DFT results

Calculations on Zr on Hf's site next to Zr on Hf's site in monoclinic HfO2 in P21/c (charge -1, spin 1/2, about C1 symmetry, nucleus: O with 2 Hf at 2.00 to 2.10 Å and 1 Zr at 2.09 Å, 2.09 Å from the atom with the most spin) with DFT-HSE06 yield an isotropic ¹⁷O hyperfine constant A$_{iso}$ of -1.74 MHz, an axial component of the ¹⁷O hyperfine tensor, (A∥ − A$_{iso}$)/2 of -3.58 MHz, a ¹⁷O C$_Q$ of 1.09 MHz, a nuclear quadrupole coupling asymmetry η of 0.36, a spin density integrated over the atom's Voronoi cell of 0.054 electrons and an integrated p spin density inside the atomic PAW sphere of 0.011 electrons.